Simulation summary

Q: What does r2SCAN linear response give for monoclinic KO8P2Rh in C2/m, no. 12?
A: The linear-response magnon bandwidth W is 44 meV, the paramagnetic Curie temperature θp from linear-response theory is -122 K and the magnon velocity vm calculated by the linear-response method is 33.6 km/s.